Calculations on an Al atom (in C9H23Al2O2; bonded to 2 O and 2 C) of the adsorbed product of the step O-SiMe3* + [AlMe2(OiPr)]2 → O-Al2Me3(OiPr)2* + SiMe4 (earlier: SiMe3(NMe2) binds at O-H and loses NMe2 as HNMe2) on low-cristobalite SiO2 (101) facet terminated by single silanols at 4.9/nm² (coverage 0.61 per nm²) with r2SCAN on r2SCAN+rVV10 geometries (remark: the product may have lower forms) yield a Bader charge of Al (ground state) of 2.36 e, a Bader charge of Al (with the core hole, counting its charge) of 2.56 e and an adsorbate's gain of Bader electrons with the core hole (which overstates the charge transfer) of 0.06.